Simulation summary

Within rev-vdW-DF2, Au₂BaSnSr [C2, no. 5] (remark: doubtful: it includes the strain energy of another functional's geometry) is found to have a ΔH_mix relative to Ba₂Au₂Sn (Immm) and Sr₂Au₂Sn (Immm) of 10.89 meV per atom.